triclinic Sr16V7WO32 in P-1 was studied in r2SCAN+U, where its shear modulus G equals 81 GPa and its Young's modulus (Y) equals 203 GPa. orthorhombic Sr2Au3Zn5(010) in Ibam was studied in r2SCAN (remark: perhaps lowered by a distortion), where its surface energy γ equals 0.8 J m⁻². Within RPBE, the (112) surface of LuNiGa4 in Cmcm is found to have a RPBE E_ads(CO2, molecular) of -0.39 eV. A neutral Zn vacancy in tetragonal Ca2Pd7ZnP3 in I-4m2 was studied in r2SCAN, where its change in net magnetic moment per vacancy equals 0.00 μB. Interstitial Ni in tetragonal Ga4GeSb2Se in I-42m was studied in the study of a defect (r2SCAN, against HSE06's band edges), where its defect formation enthalpy at mid-gap E_F under the growth conditions most favourable to the defect equals 2.35 eV and its interstitial E_f at E_F = E_g/2 (elemental chemical potential) equals 1.28 eV. Within r2SCAN, the (001) surface of Tl3Cu3Ta2S8 in C2 is found to have a surface energy γ of 0.1 J m⁻². tetragonal Ti3SiN in P4/mmm was studied in r2SCAN, where its average volume per atom equals 13 Å³ per atom. tetragonal LiAcN in P4/nmm was studied in r2SCAN+rVV10, where its density equals 6.53 g/cc, its decomposition energy (negative if stable) equals -14 meV/atom, its cohesive energy of the solid equals 4.34 eV atom⁻¹ and its DOS at E_F equals 0.32 per eV per atom. Within r2SCAN+rVV10, tetragonal AgCuZnSnTe4 in I-4 is found to have a density of 6.03 g/cc, a decomposition energy (negative if stable) of 26 meV/atom and a cohesive energy of the solid of 3.04 eV atom⁻¹. Interstitial B in monoclinic ZrNb5C6 in C2/m was studied in r2SCAN, where its change in total magnetization of the cell upon insertion of one B atom equals 0.00 μB. monoclinic MgMo2O7(001) in P2_1/c was studied in r2SCAN, where its surface energy γ equals 0.2 J m⁻². orthorhombic K2SmF5 in Pnma was studied in r2SCAN, where its shear modulus G equals 21 GPa and its Young's modulus (Y) equals 54 GPa. Within r2SCAN, tetragonal KAg3Cu4Al8Te16(112) in I-4 is found to have a surface energy γ of 0.3 J m⁻². Within r2SCAN, Ruddlesden-Popper Sr3Mn2O7 is found to have an elongation of the equilibrium crystal shape of 1, a flatness of the crystal's equilibrium form of 1.72, a Wulff area fraction of the main facet family of 47 %, a nanoparticle formation energy (size 5 nm) of -2.605 eV atom⁻¹ and an area fraction of {001} facets in the Wulff shape of 47.1 %. monoclinic Mg17Al11Sn in Cm was studied in r2SCAN, where its total magnetic moment per atom equals 0.0 μ_B/atom. Within r2SCAN+rVV10, orthorhombic BaY2Te4 in Pnma is found to have a density of 5.52 g/cc, a decomposition energy (negative if stable) of -42 meV/atom and a cohesive energy of the solid of 4.82 eV atom⁻¹.